DFT results

| crystal | symmetry | system | method | result |
|---|---|---|---|---|
| 2H-SiC | P63mc | -1.5% biaxial strain in the (11-20) plane | GFN1-xTB (tight binding) | energy relative to the unstrained cell 7.480 meV/atom; mean in-plane stress, positive in tension -7.157 GPa |
| tetragonal TiPbO3 | P4mm | -3.6% uniaxial deformation along [100] | GGA-PBEsol | energy relative to the unstrained cell 5.355 meV/atom; uniaxial stress, positive in tension -3.678 GPa |
| wurtzite CdSe | P63mc | +1.6% (11-20) biaxial strain, out-of-plane dimension fixed | r²SCAN | energy relative to the unstrained cell 4.433 meV/atom; mean in-plane stress, positive in tension 1.733 GPa |
| AlBN2 | P-4m2 | shear strain of +0.75% between the [100] and [001] directions | GGA-PBEsol | energy relative to the unstrained cell 0.298 meV/atom; shear stress 1.591 GPa |